First-principles data

DFT-r2SCAN predicts that a (001)-oriented film of YMnGe (approximately 14 Å thick, indexed in the ordered unit cell, with Mg on the outermost Y sites) has an electronic DOS in a window of about ±0.2 eV centered on the Fermi energy of 0.684 states/eV per atom, a spin polarisation of the electronic states near the Fermi level of 26.99 % and a largest local magnetic moment (spin contribution) of 3.217 Bohr magnetons. DFT-HSE06 gives the (110) surface of Ti2CoCu (Fm-3m) (8.4 Å film) an electronic DOS in a window of about ±0.2 eV centered on the Fermi energy of 0.544 states/eV per atom. DFT-PBEsol gives the (001) monoclinic CeRuSn surface (#12) (19.2-Å-thick slab) (remark: doubtful: the average over energy may be far from the value at the Fermi level itself, and can even change the other way) an electronic DOS in a window of about ±0.2 eV centered on the Fermi energy of 1.157 states/eV per atom. DFT-PBEsol gives the (101) surface of SrRh2Sn2 (I4/mmm) (4.1 Å film) (remark: doubtful) an electronic DOS in a window of about ±0.2 eV centered on the Fermi energy of 0.741 states/eV per atom. WC predicts that the (001) tetragonal Ta₂W surface (#139) (19.5-Å-thick slab) has an electronic DOS in a window of about ±0.2 eV centered on the Fermi energy of 0.889 states/eV per atom. DFT-PBEsol predicts that the (001) tetragonal CoNi₂ surface (#141) (10.3-Å-thick slab) has an electronic DOS in a window of about ±0.2 eV centered on the Fermi energy of 1.470 states/eV per atom and a largest local magnetic moment (spin contribution) of 1.974 Bohr magnetons. optB88-vdW predicts that the (110) tetragonal V₃P surface (#82) (13.1-Å-thick slab) has an electronic DOS in a window of about ±0.2 eV centered on the Fermi energy of 0.966 states/eV per atom. DFT-PBEsol predicts that cubic TiIrCuAl (#216) has an electronic DOS in a window of about ±0.2 eV centered on the Fermi energy of 0.830 states/eV per atom, an average vF of 2.727 10⁵ m/s, a polycrystalline shear modulus in the Voigt-Reuss-Hill approximation of 57.34 GPa, a VRH-averaged elastic modulus E of 156.7 GPa, an elastic constant C11 of 223.5 GPa and an elastic constant C12 of 180.8 GPa. DFT-PBEsol predicts that the (100) surface of Rh2PtIn (I4/mmm) (6.0 Å film) has an electronic DOS in a window of about ±0.2 eV centered on the Fermi energy of 1.266 states/eV per atom. DFT-HSE06 predicts that the (100) tetragonal Sc₄FeCo₃ surface (#139) (8.7-Å-thick slab) has an electronic DOS in a window of about ±0.2 eV centered on the Fermi energy of 0.302 states/eV per atom and a largest local magnetic moment (spin contribution) of 2.732 Bohr magnetons. HISS predicts that the (101) tetragonal Sc₃Pt₂In surface (#123) (12.6-Å-thick slab) has an electronic DOS in a window of about ±0.2 eV centered on the Fermi energy of 0.376 states/eV per atom. HISS gives tetragonal Y₅GaAl₄ (#123) an electronic DOS in a window of about ±0.2 eV centered on the Fermi energy of 0.296 states/eV per atom. BEEF-vdW predicts that orthorhombic Fe₃Ni₂ (#53) has an electronic DOS in a window of about ±0.2 eV centered on the Fermi energy of 0.852 states/eV per atom, a spin polarisation of the electronic states near the Fermi level of -63.90 % and a largest local magnetic moment (spin contribution) of 2.641 Bohr magnetons. In the lab, Fe0.6Ni0.4 (alloy, Fm-3m) shows an ordered moment of 2.44 μB (polycrystal, for Fe, 298 K, disordered, neutron scattering). vdW-DF2 predicts that the (101) surface of Co3PdNi2 (P4/mmm) (7.3 Å film) has an electronic DOS in a window of about ±0.2 eV centered on the Fermi energy of 1.312 states/eV per atom, a spin polarisation of the electronic states near the Fermi level of -78.85 % and a largest local magnetic moment (spin contribution) of 1.919 Bohr magnetons. r2SCAN+SOC predicts that the (112̄0) trigonal Y₃PdAg₂ surface (#164) (5.0-Å-thick slab) (remark: doubtful) has an electronic DOS in a window of about ±0.2 eV centered on the Fermi energy of 0.980 states/eV per atom. DFT-PBEsol gives the (110) surface of CoNi2Cu2Al5 (P4mm) (6.1 Å film) (remark: doubtful) an electronic DOS in a window of about ±0.2 eV centered on the Fermi energy of 0.500 states/eV per atom.